[r²SCAN ΔSCF on HSE06 geometries] HfO2/SiO2 on Si0.75Ge0.25(001) strained to Si, Si atom (bonded to 1 P at 2.29 Å, 2 Si at 2.37 to 2.38 Å and 1 Ge at 2.40 Å; bonded to the added P; 1.8 Å into the Si0.75Ge0.25 from the Si0.75Ge0.25/SiO2 interface at the channel's upper face) at a Si dangling bond (backed by one Ge, one O and one Si) with P in place of the Si (charge 0; 0.5 Å into the Si0.75Ge0.25 from the Si0.75Ge0.25/SiO2 interface at the channel's upper face) in a stack (remark: atoms' shifts narrowly missed their lab check; one small model of the interface; the alloy is an ordered stand-in; the frozen core made Si's shifts 12% too large in test molecules): E_B(Si 2p, with defect) − E_B(Si 2p, same atom without defect) = 0.26 eV
[transition-state theory on rev-vdW-DF2//r²SCAN+rVV10] α-cristobalite SiO₂(101) slab terminated by single silanols at a coverage of 4.9 nm⁻², reaction O-H* + Ru(EtCp)2 → O-Ru(EtCp)* + EtCpH (Ru(EtCp)2 = bis(ethylcyclopentadienyl)ruthenium) at a full inhibitor layer of (dimethylamino)trimethylsilane (bound by SiMe3(NMe2) + H* → SiC3H9* + C2H7N; 2.5 per nm²), supercell area 1.63 nm², p_gas = 10 Pa (remark: not checked against measurements; a higher saddle may lie on the way; with estimated vibrations): lg(r_net / s⁻¹) per site, competing pathways excluded, T = 150 °C = -43.0, lg(r_net / s⁻¹) per site, competing pathways excluded, T = 250 °C = -35.5, lg(r_net / s⁻¹) per site, competing pathways excluded, T = 350 °C = -30.3
[r²SCAN on r²SCAN+rVV10 geometries] bare Ru(0001), O atom (in O3Ru; bonded to Ru) of the adsorbed product of the step RuO4 → RuO3* + O*, coverage 0.99 per nm² (remark: the product may have lower forms): ground-state partial charge on O from Bader analysis = -0.63 e, Bader charge of O with the core hole (hole charge included) = -0.51 e, Bader electron gain ΔN of the adsorbate in response to core ionization (overestimates the transferred charge) = 0.94
[rev-vdW-DF2] Si(100)-(2×1)-H phase with all dimers doubly occupied as H–Si–Si–H, band of the rock of CH3 bonded to Al (the 3rd highest in wavenumber of 3 such; one mode per cell) at the reacting site after the step Si-H* + AlMe3 → Si-AlMe2* + CH4, in-plane cell area of 1.2 nm² (remark: not checked against measurements; the product may have lower forms): infrared intensity per cell for polarization perpendicular to the surface = 0.0 km/mol
[ωB97X-D3(BJ)] the gas-phase silylation Al(CH3)3 + SiH4 → Al(SiH3)(CH3)2 + CH4: r(Al–C) of the reacting bond in the first reactant = 1.96 angstrom, Mayer bond index for the Al-C bond that reacts in the first reactant = 1.05, Hirshfeld atomic charge on aluminum in reactant 1 = 0.59 e, bond distance d(H–Si) (reactant 2, reacting bond) = 1.48 angstrom, second-reactant Mayer bond order for the H–Si bond that undergoes reaction = 0.96
[PBE0-D3(BJ)/SMD//B3LYP-D4] oxidation of the Ge–Ge bond in the Ge model cluster Ge(GeH₃)₂F-GeH₃ by aqueous H₂O₂, 1 M etchant, +3 explicit H2O, multi-step oxidation (remark: this method missed its lab check; ωB97M-V's barriers for Ge and SiGe are far above those from measured etch rates): activation free energy at 25 °C (largest rise from the reactants or any earlier minimum) = 123.4 kJ mol⁻¹, log10 of the reaction rate per bond in 1/s from the Eyring equation at 25 °C with 1 M etchant = -8.8
[PBE0-D3(BJ)/SMD//B3LYP-D4] the aqueous cleavage of the Si-N bond of Si(OH)3-NHSiH3 (a cluster model of silicon nitride) by HF, 3 further explicit waters, etchant at 1 mol/L, associative path (remark: this method missed its lab check; the change with temperature is unreliable; ωB97M-V's Si-N barriers are far below those from measured etch rates): log10 of the reaction rate per bond in 1/s from the Eyring equation at 80 °C with 1 M etchant = 4.0
[transition-state theory on r²SCAN+rVV10] organosilicate glass (SiCOH) with one methyl group to three Si (modelled as Si30C10O55H30), reaction Si-O + HF → Si-F + H-O of one molecule with one Si-O bond, at one 1.62 Å bond picked as typical, with the attacked Si bonded to 4 O, and the leaving O to 2 Si at an angle of 132° to the bond (remark: not checked against measurements; the glass is a bond-switching model; the highest of 2 saddles; no tunnelling or back reaction): base-10 logarithm of the ZPE-inclusive rate prefactor in s⁻¹ at 900 °C = 11.7
[harmonic transition-state theory on RPBE//rev-vdW-DF2] the reaction SiFN(CH3)2* → N(CH3)2* + SiF* on Si-terminated IrSi(011) (axes b < a < c): log₁₀ of the forward rate constant k_f (s⁻¹) at 200 °C = 7.1, log₁₀ of the forward rate constant k_f (s⁻¹) at 300 °C = 8.3, log₁₀ of the forward rate constant k_f (s⁻¹) at 400 °C = 9.1, lg(k_rev/s⁻¹) at 300 °C, site-normalised, unit coverages = 9.6
[PBEsol] monoclinic (P21/c) ZrO2 with N on 3.12% of the anion sites and F on 3.12% of the anion sites, fully relaxed Zr₃₂O₆₀N₂F₂ supercell (remark: not checked against measurements): shortest pseudocubic lattice parameter = 5.145 angstrom, second-longest pseudocubic lattice parameter = 5.207 angstrom, long-axis lattice parameter of the pseudocubic cell = 5.307 angstrom
[r²SCAN] 4H-SiC [P63mc], C on Si's site next to Ge on Si's site, 4H polytype, charge 0, Cs symmetry, local vibrational mode: the 2nd highest of 4, mainly a stretch of C-C, in a phonon gap: fractional contribution to the mode kinetic energy from one C neighbor 1.66 Å from the defect's C = 0.31, mode KE fraction on C at 1.68 Å from the defect C (maximum over 2 such atoms) = 0.12, mode KE fraction on a C neighbor at 1.68 Å from the defect C (lower value of 2 such neighbors) = 0.12, fractional contribution of the defect's carbon atom to the kinetic energy of the mode = 0.11, fractional contribution to the mode kinetic energy from one C neighbor 1.69 Å from the defect's C = 0.08
[r²SCAN] amorphous InGaZnO4 (cooled at 3 K/ps), O atom (neighbours Ga at 1.84 Å (which has 4 O), Zn at 1.99 Å (4 O), Zn at 2.07 Å (5 O), Zn at 2.31 Å (5 O); 2.62 Å from the defect) at interstitial H (charge 0; as H on metal; nearest metals Zn at 1.7 Å, Ga at 2.1 Å, Ga at 2.6 Å, In at 2.9 Å and In at 3.3 Å) (remark: a learned potential made the glass; the structure isn't a minimum in HSE06; this form is never the stable one in HSE06): s-channel spin population in the atom's projector augmented-wave sphere = 0.003 electrons, l = 1 projected spin population in the atom's PAW augmentation sphere = 0.084 electrons
[PBE0-D3(BJ)/SMD//B3LYP-D4] aqueous-phase scission of the silicon–nitrogen bond in Si(NH₂)₃-NHSi(CH₃)₃ (a molecular model for SiCN) by H₃PO₄, associative pathway, 3 additional explicit waters, etchant concentration 1 mol/L (remark: this method missed its lab check; the change with temperature is unreliable; probably overstates the barrier, as another protonated group would leave first; ωB97M-V's Si-N barriers are far below those from measured etch rates): log10 of the reaction rate per bond in 1/s from the Eyring equation at 80 °C with 1 M etchant = 5.8, log10 of the reaction rate per bond in 1/s from the Eyring equation at 160 °C with 1 M etchant = 7.4
[r²SCAN+rVV10] wurtzite AlN with Zn on 12.5% of the cation sites and Mo on 4.17% of the cation sites, stress-free, one quasi-random Al40Zn6Mo2N48 cell, uniform polarization reversal through the layered hexagonal structure (remark: a structure has almost no gap, so the k-mesh may be too coarse): computed bandgap energy (at the transition state) = 0.03 eV
[LAK on r²SCAN geometries] amorphous gallium zinc oxide with an atomic Ga:Zn ratio of 1:1, Zn atom (neighbours O at 1.91, 1.96 and 1.97 Å; nearest metal Zn at 2.85 Å; 2.38 Å from the defect) at an O vacancy holding one H (charge 0; as H on metal; the missing O was bonded to 1 Ga and 3 Zn; nearest metals Ga at 1.9 Å, Zn at 2.4 Å, Zn at 2.6 Å, Ga at 2.8 Å and Zn at 2.9 Å) (remark: a learned potential made the glass; this form is never the stable one in HSE06): s-channel spin population in the atom's projector augmented-wave sphere = 0.031 electrons, l = 1 projected spin population in the atom's PAW augmentation sphere = 0.038 electrons, d-orbital spin population in the atom's PAW sphere = 0.009 electrons
[r²SCAN ΔSCF on HSE06 geometries] a-ZrO₂ on a-Al₂O₃, O atom (bonded to 1 H at 1.00 Å and 2 Al at 1.80 to 1.82 Å; bonded to the added H; 2.9 Å into the amorphous Al2O3 from the interface) at interstitial H (charge +1; 2.2 Å into the amorphous Al2O3 from the interface) in a stack (remark: atoms' shifts narrowly missed their lab check; one small model of the interface; includes a wider rearrangement of the stack): E_B(O 1s, with defect) − E_B(O 1s, same atom without defect) = 1.96 eV
[LDA] Y-substituted Al₀.₇₅Sc₀.₂₅N in the rocksalt structure (Y cation-site fraction 16.7%), relaxed lattice parameters and positions (zero stress), one Al₂₈Sc₁₂Y₈N₄₈ SQS, no configurational averaging (remark: not checked against measurements): a = 4.302 angstrom
[DD-PBE0 on HSE06 geometries] monoclinic hafnium zirconate (HfZrO₄) [Pc, #7], C incorporated on the O sublattice, polar orthorhombic phase, Hf and Zr in alternate (001) planes, charge -1, spin 1/2, on the O site with 2 Hf and 2 Zr at a mean 2.19 Å, about C1 symmetry, nucleus: Zr with 6 O at 2.04 to 2.32 Å and 1 C at 2.19 Å, 2.19 Å from the atom with the most spin (remark: this charge is never the stable one; the isotropic part is numerically unsure by about 3 MHz; the isotropic part lacks core polarization): isotropic ⁹¹Zr HFCC = -41.1 MHz
[ωB97X-D3(BJ)] gaseous YH(OEt)2⁺, doublet, cation of: diethoxohydridoyttrium: zero point energy (ZPE) = 3.873 eV
[RPBE at r²SCAN's lattice] cubic carbon (C) [Fd3̄m, #227], interstitial B atom, charge +1, Cs but nearly C2v symmetry, local vibrational mode: the highest of 2, mainly a stretch of C-B (remark: the structure may be metastable in r2SCAN): mode frequency (harmonic) = 1797 cm^-1
[harmonic transition-state theory on rev-vdW-DF2] dissociation step *CCHCCHCO → *CHCCHC + *CO on the (111) facet of Ir (remark: this method missed its lab check on barriers): log₁₀ of the forward rate constant k_f (s⁻¹) at 200 °C = 6.3, log₁₀ of the forward rate constant k_f (s⁻¹) at 300 °C = 7.6, log₁₀ of the forward rate constant k_f (s⁻¹) at 400 °C = 8.5, lg(k_rev/s⁻¹) at 300 °C, site-normalised, unit coverages = 0.7
[r²SCAN] hexagonal molybdenum monophosphide (MoP) [P6̄m2, #187], free-standing 1.75 nm thick (0001) film, 11-atomic-layer slab, Mo termination on both surfaces, ordered F overlayer adsorbed on the upper one at a coverage of 5.5 atoms/nm², 300 K, current ∥ [11̄00] (remark: not checked against measurements): ballistic conductance per unit width at E − E_F = -0.2 eV = 13.4 G₀/nm, ballistic conductance per unit width at E − E_F = -0.1 eV = 12.8 G₀/nm, ballistic conductance per unit width at E − E_F = +0.1 eV = 12.9 G₀/nm, ballistic conductance per unit width at E − E_F = +0.2 eV = 12.7 G₀/nm
[scalar-relativistic PBE0] isolated Al⁰–Cu⁰ atom pair, head-on impact, CM-frame energies, lowest electronic state obtained (remark: not checked against measurements): distance of closest approach r_0 at E = 1000 eV = 0.4514 angstrom, distance of closest approach r_0 at E = 3000 eV = 0.2994 angstrom
[PBE0-D3(BJ)/SMD//B3LYP-D4] aqueous-phase scission of the silicon–oxygen bond in Si(OSiH₃)F₂-OSiH₃ (a molecular model for SiO₂) by HF, associative pathway, 6 additional explicit waters, etchant concentration 1 mol/L (remark: this method missed its lab check): Gibbs energy ΔG at 25 °C of the third intermediate (an adduct) referenced to infinitely separated reactants = 38.6 kJ mol⁻¹, ΔG(TS4) vs. separated reactants (Si–O cleavage, 25 °C) = 49.9 kJ mol⁻¹, Gibbs free energy change from the separated reactants to the product complex at 25 °C = 26.9 kJ mol⁻¹